Simulation summary

At the DFT (PBEsol) level, Hg4Cr2As3I3 (space group Pm) (-0.75% biaxial strain in the (100) plane) shows a density of states within about 0.4 eV of the Fermi level of 0.246 states/eV per atom, a spin polarisation near the Fermi level of 70.78 %, a largest spin moment on one atom of 3.776 μB, an energy relative to the unstrained cell of 0.466 meV/atom and a mean in-plane stress, positive in tension of -0.247 GPa.
According to r2SCAN+rVV10, AsP2 (space group Pa-3) has a density of states within about 0.4 eV of the Fermi level of 0.295 states/eV per atom.
At the r2SCAN meta-GGA level, CoAuAg2 (space group Pmm2) (spins ferromagnetic) shows a density of states within about 0.4 eV of the Fermi level of 0.440 states/eV per atom, a spin polarisation near the Fermi level of -39.18 % and a largest spin moment on one atom of 2.088 μB.
At the DFT (PBE) level, TiNb2N3 (space group C2/c) shows a density of states within about 0.4 eV of the Fermi level of 0.442 states/eV per atom, a highest zone-centre vibration of the computed cell of 584.4 cm⁻¹ and an energy relative to the C2/m order of 4.742 meV/atom.
At the DFT (PBE) level, TaC (space group P3m1) (at 4 GPa) shows a density of states within about 0.4 eV of the Fermi level of 0.391 states/eV per atom.
At the r2SCAN meta-GGA level, antiperovskite Fe3GaC (no spin) (remark: doubtful) shows a density of states within about 0.4 eV of the Fermi level of 1.040 states/eV per atom.
At the DFT (PBE) level, Pt2Si (space group Pnma) shows a density of states within about 0.4 eV of the Fermi level of 0.150 states/eV per atom.
According to DFT (PBEsol), WSnS2Te2 (space group Imm2) (+0.5% biaxial strain in the (100) plane) has a density of states within about 0.4 eV of the Fermi level of 0.450 states/eV per atom, an energy relative to the unstrained cell of 0.116 meV/atom and a mean in-plane stress, positive in tension of 0.201 GPa.
According to DFT (PBEsol), PdPt2Co3O6 (space group C2/m) (+2.4% biaxial strain in the (001) plane) (remark: doubtful) has a density of states within about 0.4 eV of the Fermi level of 0.280 states/eV per atom.
According to rVV10, VAsCl (space group Amm2) (-4.5% biaxial strain in the (100) plane) has a density of states within about 0.4 eV of the Fermi level of 0.593 states/eV per atom and a spin polarisation near the Fermi level of 2.05 %.
At the rev-vdW-DF2 level, Li2NbSe2 (space group Fmm2) shows a density of states within about 0.4 eV of the Fermi level of 0.670 states/eV per atom and an energy relative to the P-4m2 order with 67% unlike pairs of -76.95 meV/atom.
At the DFT (PBE) level, HfTi2Mo3N6 (space group P3m1) shows a density of states within about 0.4 eV of the Fermi level of 0.407 states/eV per atom.
According to DFT (PBE), WMo2N3 (space group C2/m) (C2/m order with 50% unlike pairs) has a density of states within about 0.4 eV of the Fermi level of 0.470 states/eV per atom.
At the DFT-LDA level, TiVO4 (space group P21/c) shows a density of states within about 0.4 eV of the Fermi level of 0.437 states/eV per atom, a spin polarisation near the Fermi level of 86.41 % and a largest spin moment on one atom of 1.035 μB.
At the DFT (PBEsol) level, Ni5CuSn6 (space group P-3m1) shows a density of states within about 0.4 eV of the Fermi level of 0.477 states/eV per atom, a shear modulus (Hill average) of 50.18 GPa, a Young's modulus (Hill average) of 132.4 GPa, an elastic constant C11 of 168.4 GPa, an elastic constant C12 of 101.4 GPa and an elastic constant C13 of 94.89 GPa.
According to DFT (PBE), NbW3S7Se (space group P3m1) (+2% uniaxial strain along [1-100], other dimensions held) has a density of states within about 0.4 eV of the Fermi level of 0.191 states/eV per atom.
At the DFT-LDA level, GeGa4Te7 (space group P-3m1) shows a density of states within about 0.4 eV of the Fermi level of 0.430 states/eV per atom.
At the r2SCAN meta-GGA level, Ru3Cu2NiAl6 (space group Cmmm) shows a density of states within about 0.4 eV of the Fermi level of 0.265 states/eV per atom.
According to DFT (PBEsol), Sn4S5SeTe2 (space group Cm) (+4.5% biaxial strain in the (010) plane, other dimensions held) (remark: doubtful: the average over energy may be far from the value at the Fermi level itself, and can even change the other way) has a density of states within about 0.4 eV of the Fermi level of 0.177 states/eV per atom.
According to DFT (PBEsol), Ti3Ni4 (space group R-3) (+2.25% shear strain between [11-20] and [1-100]) has a density of states within about 0.4 eV of the Fermi level of 0.895 states/eV per atom, an energy relative to the unstrained cell of 0.844 meV/atom and a shear stress of 0.919 GPa.
At the DFT (PBEsol) level, murdochite-type Ni6MnO8 (remark: not the ground state) shows a density of states within about 0.4 eV of the Fermi level of 0.727 states/eV per atom, a spin polarisation near the Fermi level of -31.49 % and a largest spin moment on one atom of 2.713 μB.
According to vdW-DF-cx, Al4N3As (space group P3m1) (remark: doubtful: the cells may differ in a second way, such as a distortion that only some of them made, so their differences needn't come from the stated change) has a density of states within about 0.4 eV of the Fermi level of 0.151 states/eV per atom.
At the DFT (PBE) level, Fe6PtNi5 (space group P4/mmm) (-1.6% uniaxial strain along [110]) shows a density of states within about 0.4 eV of the Fermi level of 0.781 states/eV per atom, a spin polarisation near the Fermi level of -49.41 %, a largest spin moment on one atom of 2.701 μB, an energy relative to the unstrained cell of 1.335 meV/atom and a uniaxial stress, positive in tension of -2.101 GPa.
According to DFT (PBEsol), Ni10Zn3Si3 (space group Amm2) (+0.75% biaxial strain in the (010) plane) has a density of states within about 0.4 eV of the Fermi level of 0.518 states/eV per atom, an energy relative to the unstrained cell of 0.502 meV/atom and a mean in-plane stress, positive in tension of 1.007 GPa.